Crystal & Space group & Method & Remark & Result \\
\hline
tetragonal Zn3Se2 & P4mm & PBE & doubtful: it relaxed to a cell whose proportions differ from the given one's by over 8% & formation energy -0.25 eV per atom \\
trigonal LiCoInF6 & P321 & PBE+U & - & net magnetic moment 0.33 μB per atom \\